According to PET-OMat-S (machine-learned potential), Lu$_{2}$MoO$_{6}$ (I$\bar{4}$2m) has a lowest optical phonon frequency at Γ (imaginary shown as negative) of 76.50 cm^-1. At the MACE-MPA-0 (machine-learned potential) level, ScCd$_{3}$AlO$_{6}$ (R3m) (at 4 GPa) (remark: without LO-TO splitting) shows an ω$_{max}$(Γ) of 652 cm^-1.